Simulation summary

compound & space group & functional & result \\
\hline
Sc4Te5S & C2/m & r2SCAN+rVV10 & percent change of axes for 1 percent of volume (a) 0.26; percent change of axes for 1 percent of volume (b) 0.33; percent change of axes for 1 percent of volume (c) 0.40 \\
HfO2 & P42/nmc & r²SCAN & percent change of axes for 1 percent of volume (a) 0.24; percent change of axes for 1 percent of volume (c) 0.51 \\